Formula & Space group & measured & Functional & Result \\
\hline
Yb$_4$Pd$_7$Ge$_6$ (ytterbium palladium germanide) & Im$\bar{3}$m, No. 229 & - & DFT-r2SCAN & mean atomic volume 18 Å3/atom \\
Sc2TcAl & Fm-3m & - & DFT-PBE & net spin moment 0.0 μB/atom \\
BeThN$_2$ (beryllium thorium nitride) & I$\bar{4}$2d, No. 122 & - & r²SCAN+rVV10 & calculated band gap 1.6 eV \\
Hf-Ta-Ag compound Hf$_3$TaAg$_2$ & P4mm, No. 99 & - & DFT-r2SCAN & net spin moment 0.0 μB/atom \\
Ni-Al compound Ni$_2$Al & P$\bar{3}$m1, No. 164 & - & DFT-r2SCAN & transport spin polarisation P$_t$ (negative for minority spin) 0.0 %; minimum plasma frequency over all directions 5.40 eV; ħω_p (largest principal component) 5.70 eV; ⟨ρλ⟩ 8.3 10⁻¹⁶ Ω m²; ρλ along the best axis 7.7 10⁻¹⁶ Ω m²; ρλ along the worst axis 8.5 10⁻¹⁶ Ω m² \\
ScN$_3$H$_6$ & P$\bar{1}$, No. 2 & - & r²SCAN+D3 & mean atomic volume 10 Å3/atom \\
Ba5Ga5Sn & P-6m2 & - & DFT-r2SCAN & mean atomic volume 31 Å3/atom \\
TiP (titanium phosphide) & P6$_3$/mmc, No. 194 & - & isotropic Eliashberg theory in PBEsol & superconducting critical temperature T$_c$ from the isotropic Eliashberg equations 0.0 K \\
α-MoCs$_2$O$_4$ & - & density 4.38 g/cm³ (orthorhombic, 298 K) & DFT-r2SCAN & crystallographic density D$_x$ 4.35 g/cc; decomposition energy ΔE$_d$ (compound minus competing phases) -165 meV per atom; cohesion energy 4.91 eV/atom \\
Ba$_2$BiAs$_2$ (barium bismuth arsenide) & Immm, No. 71 & - & r²SCAN+rVV10 & mean atomic volume 31 Å3/atom \\
RhP (rhodium phosphide) & Pnma, No. 62 & - & DFT-r2SCAN & net spin moment 0.0 μB/atom \\
Ca$_2$CdBiAs (calcium cadmium bismuth arsenide) & Cmc2$_1$, No. 36 & - & r²SCAN with spin-orbit coupling & VBM spin splitting (r2SCAN) 22 meV; Rashba parameter at the VBM (r2SCAN) 0.80 eV Å; spin splitting at the bottom of the conduction band with the r2SCAN meta-GGA 31 meV; r2SCAN Rashba coefficient α$_R$ at the CBM 0.97 eV Å; uniaxial spin fraction at the CB edge (r2SCAN) 88 % \\